Simulation summary

1. amorphous Ga-Zn oxide (Ga:Zn = 1:1), O atom (bonded to 1 Ga and 2 Zn; 4.00 Å from the defect) at interstitial H (charge -1; as a hydroxyl; nearest metals Zn at 2.4 Å, Zn at 2.4 Å, Zn at 2.5 Å, Zn at 2.6 Å and Ga at 2.7 Å): DFT (r2SCAN) (remark: not checked against measurements; a learned potential made the glass; metals trap two of the electrons; includes a lasting rearrangement of the glass; without the cell's charged background, about 0.2 eV higher per unit of positive charge; with the core hole its sign may differ) initial-state ΔBE(O 1s) vs. the O mean in the defect-free film -0.76 eV, initial-state O 1s core-level binding energy shift relative to the same atom in the defect-free structure -0.02 eV
2. gaseous Htfac, name: trifluoroacetylacetone (enol): G0W0@ωB97X-D3(BJ)//ωB97X-D3(BJ) electron binding energy of occupied level 13, numbered downward from the highest with degenerate levels taken together 17.4 eV, electron binding energy of occupied level 14, numbered downward from the highest with degenerate levels taken together 19.2 eV, electron binding energy of occupied level 15, numbered downward from the highest with degenerate levels taken together 19.5 eV
3. O dangling bond (back-bonded to two Hf atoms) with added H near the amorphous HfO2/monolayer WS2 interface, d_int = 1.4 Å (in a-HfO2, from interface #2): HSE06+D3(BJ) (remark: one site in one model; a lower structure may be missing; not checked against measurements) ΔE_rxn for passivation against H2 molecules at a mid-gap EF of monolayer WS2 (negative exothermic) -2.02 eV
4. amorphous In-Ga-Zn-O (In:Ga:Zn = 10:1:1), O atom (of those within 4 Å) whose 1s level changes most at an O vacancy (charge 0): r2SCAN with half a core hole (remark: such values missed their lab check; a learned potential made the glass; some sites may ionize in a larger cell; some sites aren't minima in HSE06; some sites include a lasting rearrangement of the glass) ΔE_onset at the O K absorption edge (same atom, with defect minus without), mean over the 4 sites with 2 In + 1 Ga coordination -0.61 eV, O K-edge NEXAFS onset shift from the defect-free reference at the same atom, averaged over 6 sites with 3 In nearest neighbors -0.49 eV, O K-edge NEXAFS onset shift from the defect-free reference at the same atom, averaged over 8 sites with 4 In nearest neighbors -0.54 eV, first-moment (centroid) shift ΔE of the O K-edge absorption versus the same atom in the defect-free host, mean for 26 sites -0.22 eV, shift of the intensity-weighted mean energy of the oxygen K-edge absorption from the same atom's defect-free value, minimum over 26 sites -0.74 eV, O K-edge absorption centroid shift relative to the same atom without the defect, maximum over 26 sites 0.32 eV
5. diffusion of the interstitial F along the coincidence interface of tetragonal MoSi2(110) with Si-terminated 3C-SiC(111), 4:9 surface unit cells, twist angle 0.1°, in-plane strain in SiC of -2% and -2.3%: RPBE (remark: the same calculation in r2SCAN missed its lab check; an idealized interface) energy change on moving the defect from bulk MoSi2 to the boundary (negative if energetically favourable) -4.30 eV
6. α-Al2O3 (space group R-3c), C on Al's site next to Y on Al's site, charge 0, spin 1/2, about C1 symmetry, nucleus: Al with 6 O at 1.78 to 2.18 Å, 3.16 Å from the atom with the most spin, mean of 2 alike: DD-PBE0 on HSE06 geometries (remark: the sign means little, as η is near 1) ²⁷Al quadrupolar coupling constant -8.50 MHz
7. Langmuir–Hinshelwood step Al(CH3CH(CH2)CH3)2* + NiCl2* → Al(CH3CH(CH2)CH3)2Cl* + NiCl* on the Al-terminated Ni2Al3(10-11) slab: RPBE//rev-vdW-DF2 (remark: a lower path, on which other bonds change too, may exist) ΔE‡ from the separately adsorbed reactants 0.75 eV
8. orthorhombic Hf0.5Zr0.5O2(100) film on an amorphous SiO2 substrate, O vacancy with 2 Al in place of Zr and Hf beside it (charge -2; 0.8 Å into the orthorhombic Hf0.5Zr0.5O2 from the interface; nearest its centre are Al at 1.9 Å, O at 1.9 Å and Al at 2.2 Å) in a stack: PBEsol on HSE06 geometries (remark: atoms' shifts narrowly missed their lab check; one small model of the interface; the alloy is an ordered stand-in; includes a wider rearrangement of the stack; atoms move off their sites) initial-state O 1s BE with the defect minus that without it, for one atom 2.9 Å from the defect center -0.27 eV, initial-state O 1s BE with the defect minus that without it, for one atom 3.1 Å from the defect center -0.28 eV, initial-state Si 2p BE with the defect minus that without it, for one atom 3.2 Å from the defect center -0.45 eV, initial-state O 1s BE with the defect minus that without it, for one atom 3.5 Å from the defect center -0.25 eV, defect-induced O 1s XPS binding energy shift in the initial-state approximation for the one atom of the lower-valued of 2 types located 3.6 Å from the center of the defect -0.85 eV, defect-induced initial-state O 1s binding-energy shift for one atom 3.6 Å from the defect center (higher-valued of 2 site types at that distance) 0.00 eV